Compound, Symmetry, System, Functional, Remark, Result, experimental value
Sc2Fe2CSn2, C2/m, "(010) surface, 8.4 Å film", DFT-r2SCAN, -, net magnetic moment μ 0.64 μB per atom, -
V3S4 (trivanadium tetrasulfide), "C2/m, No. 12", "(010) surface, thickness t = 6.4 Å", DFT-PBEsol, not the ground state; doubtful: this method may have relaxed the cell to another structure than the given one, net magnetic moment μ 0.24 μB per atom, -
Nb3Al2C, P4132, "Cd substituting for Nb, 1 in 12", DFT-r2SCAN, -, cell length a 7.117 Å; ⟨d⟩ from the doped site to its 2 NNs 2.356 Å; lattice volume change on a per-atom basis 0.916 %, -
KNaS, P4/nmm, "neutral K vacancy, 24-atom cell", DFT-r2SCAN, -, cell spin magnetic moment 1 Bohr magnetons; maximum atom-resolved spin moment 0.140 Bohr magnetons, -
NbPt2, Immm, "(110) surface, 9.1 Å film", DFT-r2SCAN, -, average nearest-neighbor distance ⟨dNN⟩ 2.674 Å; film thickness t from the outermost nuclear positions 7.003 Å; minimum interatomic distance 2.659 Å, -
chalcopyrite AgInS2, I-42d, -, DFT-PBEsol, -, elastic stiffness coefficient c44 23.09 GPa; ν (Hill average) 0.381; longitudinal sound velocity vl (polycrystalline) 4.122 km/s; polycrystalline transverse sound velocity 1.806 km/s; Debye temperature from elastic wave velocities 210.9 K, Debye temperature 201 K (chalcopyrite)
(001)-oriented Tl2CdGeSe4 surface, "I-42m, No. 121", thickness t = 6.7 Å, DFT-HSE06, -, theoretical band gap Eg 0.60 eV, "bulk Tl2CdGeSe4 (tetragonal, I-42m): band gap 1.71 eV"
Li2Sb, P-62c, "As substituting for Sb (11-fold site), 1 in 12", DFT-r2SCAN, -, theoretical E_LUMO − E_HOMO 0.000 eV, -
zinc blende cadmium(II) sulfide, "F-43m, No. 216", "Ge-on-S substitution, substituted fraction x = 1/16", DFT-r2SCAN, -, ΔE_sub 4.20 eV, -
NbV2W9, "Immm, No. 71", -, OFR2, "doubtful: the average over energy may be far from the value at the Fermi level itself, and can even change the other way", density of states N(E) averaged over approximately EF ± 0.4 eV 0.453 states/eV per atom, -
(11-20)-oriented HfPd4Al3 surface, "R-3m, No. 166", thickness t = 8.8 Å, DFT-PBEsol, -, E_vac − EF 4.50 eV, -
(110)-oriented FeCoNi4 surface, "Pmm2, No. 25", thickness t = 6.0 Å, HISS, doubtful: it includes the strain energy of another functional's geometry, specific surface energy 1.39 J/m2, -